{"compound": "Cs2Zr6TiTa2C6Bi4", "space_group": "R-3", "method": "r2SCAN meta-GGA", "volume [Å³ per atom]": 21.9}
{"compound": "ScTi2O5", "space_group": "Cc", "method": "r²SCAN+U", "volume [Å³ per atom]": 11.3}
{"compound": "CsTl(SeH)2", "space_group": "I4/m", "method": "r²SCAN+rVV10", "volume [Å³ per atom]": 25.4}
{"compound": "Cd2Zn3Se3S2", "space_group": "Cmc21", "method": "r2SCAN meta-GGA", "volume [Å³ per atom]": 23.7}
{"compound": "Sb₄AsN₃₅", "space_group": "P1", "system": "no spin", "method": "r²SCAN+rVV10", "volume [Å³ per atom]": 15.2}
{"compound": "ZnBeTe2", "space_group": "I-42d", "method": "r²SCANh", "volume [Å³ per atom]": 25.4}
{"compound": "InPt₈Ti₈Si₇", "space_group": "F-43m", "method": "DFT (PBEsol)", "volume [Å³ per atom]": 17.0}
{"compound": "La3CSb", "space_group": "P63/mmc", "method": "r2SCAN meta-GGA", "volume [Å³ per atom]": 27.6}
{"compound": "WTe₄O₅F₂₀", "space_group": "P-1", "method": "r²SCAN+rVV10", "volume [Å³ per atom]": 14.9}
{"compound": "Rh₆Mg₅As₆", "space_group": "Im-3m", "method": "DFT (PBEsol)", "volume [Å³ per atom]": 16.1}
{"compound": "Ba2SrH4Cl2", "space_group": "I4/mmm", "method": "r2SCAN meta-GGA", "volume [Å³ per atom]": 21.2}
{"compound": "Ni3Ga5GeSe12", "space_group": "Cm", "method": "r²SCAN+rVV10", "volume [Å³ per atom]": 22.7}